Crystal  Symmetry  Case  Theory  Remark  Result
interstitial H in amorphous Al-Sn-Zn-O with an Al:Sn:Zn atomic ratio of 1:2:4  -  charge +1, hydroxyl configuration, O coordinated to Al at 1.88 Å and Sn at 2.09 Å, second-nearest O to H at 2.06 Å  DFT (r2SCAN)  a learned potential made the glass; this method's wavenumbers just missed their lab check  harmonic wavenumber of the O–H stretching mode 3511 cm-1; d(O–H) 0.977 Å; Bader charge on H 0.60 e
ZB GaAs  -  tin at the gallium position neighboring antisite arsenic on the gallium sublattice (SnGa–AsGa), charge 0, spin 1/2, about Cs symmetry, nucleus: Sn with 4 As at 2.57 to 2.61 Å, part of the defect, 4.87 Å from the atom with the most spin  PBEsol on HSE06 geometries  rough, as it's sensitive to the k-mesh; the isotropic part lacks core polarization  Fermi contact term of the ¹¹⁹Sn hyperfine interaction 7.56 MHz; anisotropic ¹¹⁹Sn hyperfine coupling constant b (A∥ = a + 2b) -3.27 MHz
monoclinic HfO<sub>2</sub> (-111) surface after fluorination (18.3 × 10¹⁴ F atoms/cm²)  -  surface Hf atom (bonded to 3 O, 4 F and H; 2.2 Å below the adsorbate-free surface's top heavy atom) beside intact adsorbed trisilylamine, adsorbed at an areal density of 0.76/nm²  PBEsol ΔSCF on r2SCAN+rVV10 geometries  its lab check passed, but had no case like this; the surface is metastable, as it has a lower form; a bond of the surface opens; less sure, as electrons probably drifted into a level that the hole pulls down; less sure for a transition metal in a compound  Hf 4f7/2 binding energy shift relative to the substrate peak 0.75 eV
CH<sub>2</sub>CCH adsorbed on Al/Cu-terminated θ-CuAl<sub>2</sub> (101) slab  -  -  rev-vdW-DF2  -  d(C_ads–Al_surf), shortest 2.01 Å; d(C_ads–Cu_surf), shortest 2.13 Å; carbon–hydrogen bond length in the adsorbate 1.10 Å; max. C-C bond length (adsorbate) 1.49 Å
otherwise H-covered Ge(001)-2×1  -  reaction SnH3* + H* → SnH2* + H2(g) (elimination from an adsorbed fragment; the group's H leaves with the other site's H) at the two atoms of one dimer (Ge-SnH3 and Ge-H), 2.56 nm² cell  r2SCAN+rVV10  not checked against measurements  barrier height 1.64 eV
gas-phase dissociative electron attachment e⁻ + WOF4(NHMe2) → WF4(NHMe2)⁻ (as loosely held pieces) + O  -  -  r2SCAN-D4//ωB97X-D3(BJ)  not checked against measurements  thermochemical reaction threshold ΔE(0 K) 6.47 eV
one H2 molecule on free-standing graphene with a divacancy rebuilt as three pentagons and three heptagons  -  -  RPBE-D3(0) on r2SCAN+rVV10 geometries  r2SCAN+rVV10 missed its lab check on the few such cases measured; one such state, which may not be the lowest  dissociative adsorption energy E<sub>ads</sub>,diss, referenced to the gas-phase molecule -0.16 eV
decomposition of *HCOOH to *HCO and *OH on CO-modified Mo(321) (CO coverage 9.0 nm⁻²)  -  supercell area of 1.11 nm²  r2SCAN+rVV10//rev-vdW-DF2  the same calculation in rev-vdW-DF2 missed its lab check on clean surfaces' barriers; the layer has a lower arrangement that the search missed; the barrier may be too high, as the path starts above the reactants' lowest state; the layer rearranges into a higher form than its reference, and a lower one may exist; the search may have missed a lower arrangement of the layer  ΔE<sub>a</sub>,app (covered − clean), with gas-phase reference states 0.83 eV
hafnon (HfSiO<sub>4</sub>)  -  copper in an interstitial position (Cu<sub>i</sub>)  DD-RSH-CAM  a lower state may be missing; the carriers may be the host's own; a further charge may be stable; this method missed its lab check  lowest stable defect charge state -1 e
SiCl<sub>2</sub>F<sub>2</sub>* → SiCl<sub>2</sub>F* + F* step on ZrSi<sub>2</sub>(021) with Si termination and axes c < a < b  -  -  optB88-vdW//rev-vdW-DF2  the same calculation in rev-vdW-DF2 missed its lab check; DFT didn't follow the whole path  reaction barrier measured from the adsorbed reactant 0.54 eV; energy of the activated complex relative to the reactant in the gas phase 0.14 eV
Cl-doped amorphous In-Zn-O (one Cl_O, In:Zn = 2:1)  -  on the site of a host O formerly bound to In (2.07 Å), In (2.15 Å), In (2.23 Å) and In (2.52 Å)  HISS  a learned potential made the glass; not checked against measurements; one site in one model; includes a lasting rearrangement of the glass  Fermi level, counted upwards from the conduction band minimum, at which the ion takes two electrons and parts into a neutral O vacancy and a distant ion (charge +1) 0.21 eV
(110) surface of MgF<sub>2</sub>  -  ligand transfer F* + Al(C2H5)3 → C2H5* + AlF(C2H5)2, which hands C2H5 to a top Mg atom (originally bonded to 5 F), 1.58 nm² supercell  HSE06-D3(BJ)//r2SCAN+rVV10  r2SCAN+rVV10 missed its lab check on barriers; a higher saddle may lie on the way; a lower path may exist  activation energy E<sub>a</sub>, referenced to the adsorbed state 1.31 eV; E<sub>TS</sub> relative to the separated reactants -0.54 eV; reverse activation energy from the adsorbed products 0.56 eV; overall activation energy with desorption included, taken as the largest climb from any state to a later one 3.48 eV
adsorbed CH<sub>2</sub>CC → adsorbed CHCC + adsorbed H on η2-CuAl(001) with Al/Cu termination, lattice axes labelled so that b < c < a  -  -  optB88-vdW//rev-vdW-DF2  not checked against measurements  energy change of the surface reaction, each species adsorbed on its own 0.45 eV
PtAl<sub>2</sub>  Fm-3m, #225  unsupported (110) film with a thickness of 0.83 nm, made, at 300 K, for charge transport in the [001] direction in a slab of 4 atomic planes  PBEsol + non-self-consistent spin-orbit coupling on rescaled r2SCAN geometries  not checked against measurements  ballistic conductance per unit width for a Fermi level shift of -0.2 eV 6.37 G₀/nm; ballistic conductance per unit width for a Fermi level shift of -0.1 eV 6.68 G₀/nm; ballistic conductance per unit width for a Fermi level shift of +0.1 eV 5.56 G₀/nm; ballistic conductance per unit width for a Fermi level shift of +0.2 eV 5.49 G₀/nm
Si(100)-(2×1), with one F on each dimer atom  -  etch step (*Si)2(*SiF)SiF + Cl2(g) → (*Si)2SiClF + *SiClF (Cl2 breaking the Si-Si dimer bond), 1.18 nm² cell  r2SCAN+rVV10  this method missed its lab check on barriers; a lower path may exist; for an etchant aimed at that atom, though a free one may go elsewhere  forward barrier from the adsorbed state 0.34 eV; E<sub>TS</sub> (relative to separated reactants) 0.11 eV; effective barrier (largest energy rise from an earlier to a later state along the pathway) 0.34 eV
reactant complex of the gas-phase abstraction Co(EtCp)2 + H → Co(cyclo[C(CHCH3)CHCHCHCH])(EtCp) + H2  -  S = 1  ωB97X-D3(BJ)  -  entropy relative to the separated reactants at 298 K and 1 bar -82.8 J/(mol K); additional inter-reactant Co–H bond distance 1.45 Å; Mayer bond order for the additional inter-reactant Co-H bond 0.73; additional inter-reactant C–H bond distance 2.02 Å; Mayer bond order for the additional inter-reactant C-H bond 0.17; Σq_Hirshfeld (atoms of reactant 1) -0.01 e
β-Si<sub>3</sub>N<sub>4</sub>(0001) bearing 6.0 NH<sub>2</sub> groups and 6.0 NH groups per nm²  -  reaction N-WCl4* + N2H4 → N-WCl3(NHNH2)* + HCl (co-reactant's ligand exchange; following N-H* + WCl5 → N-WCl4* + HCl; the grafted W is bonded to one N of the surface; one surface proton has also moved), 1.50 nm² supercell  RPBE//r2SCAN+rVV10  not checked against measurements  energy of adsorption before reaction, with negative values for bound states -0.43 eV; energy change on going from the separated reactants to the separated products 0.73 eV; reaction energy from separated reactants to separated products, best site found 0.46 eV; reaction energy excluding product desorption (separated reactants to adsorbed products) 0.62 eV; desorption energy of the gas-phase product 0.11 eV
the reaction AlHI2* → AlI2* + H* on Al-terminated NiAl(100)  -  -  rev-vdW-DF2  this method missed its lab check  reaction barrier measured from the adsorbed reactant 0.34 eV; energy of the activated complex relative to the reactant in the gas phase -2.59 eV
ordered In<sub>0.5</sub>Ga<sub>0.5</sub>As  -  gallium recoil atom, CuAu-ordered zinc blende, PKA bonded to 4 As, 144-atom supercell, 0 K, recoil ≈3° off [100], 51° from the nearest bond direction, impact parameter 1.9 Å to the As atom 4.5 Å ahead, single trajectory at E<sub>PKA</sub> = 17.2 eV  r2SCAN molecular dynamics  -  E<sub>kin</sub> of the PKA at 650.26 fs 0.08 eV
AlH(CH<sub>3</sub>)<sub>2</sub> adsorbate on the Al<sub>3</sub>Sc(111) slab with mixed Al–Sc termination and a pre-existing Br adlayer of 8.6 atoms/nm²  -  supercell area of 1.16 nm²  rev-vdW-DF2  this method missed its lab check on clean surfaces  adsorption energy, with more negative values meaning stronger binding -0.80 eV
InGaZnO<sub>4</sub>  P2/m, #10  tungsten at the indium position neighboring tin at the indium position (WIn–SnIn), cations ordered, sites In with 6 O at a mean 2.19 Å and In with 6 O at a mean 2.19 Å, net moment 1 μB at charge +3 and 2 μB at charge +2, taken in its metastable configuration at charge +2  DD-r2SCAN  the pair isn't bound at some charges; such values missed their lab check  vertical emission energy for radiative electron capture at charge state +3 0.14 eV; vertical photoionization energy for electron emission from charge state +2 2.33 eV; vertical emission energy for recombination of a valence band hole with the defect in charge state +2 1.75 eV; vertical photoionization energy for hole emission from charge state +3 3.94 eV
gas-phase ligand-exchange TS for GaH(C<sub>2</sub>H<sub>5</sub>)<sub>2</sub> + SiH<sub>4</sub> → GaH<sub>2</sub>(C<sub>2</sub>H<sub>5</sub>) + SiH<sub>3</sub>CH<sub>2</sub>CH<sub>3</sub>  -  via the spin-singlet route  ωB97X-D3(BJ)  -  magnitude of ν<sub>imag</sub> 390 cm-1; additional inter-reactant Ga–Si bond distance 2.61 Å; Mayer bond order for the additional inter-reactant Ga-Si bond 0.33; Σq_Hirshfeld (atoms of reactant 1) 0.06 e
reaction cyclo[CH(SiCl)CHCHCHCH]* → cyclo[CH(Si)CHCHCHCH]* + Cl* on Si-terminated HfSi(210) (axes b < c < a)  -  -  rev-vdW-DF2  this method missed its lab check  reaction barrier measured from the adsorbed reactant 0.19 eV
Ru(acac)2(CO)2 adsorbed on Al-terminated RuAl(100) precovered with 11.2 H per nm²  -  1.61 nm² cell, acac: acetylacetonate  rev-vdW-DF2  -  q<sub>Bader</sub>(ads) -3.36 e; adsorption-induced work function change -0.53 eV; largest harmonic frequency of the adsorbed species 3079 cm-1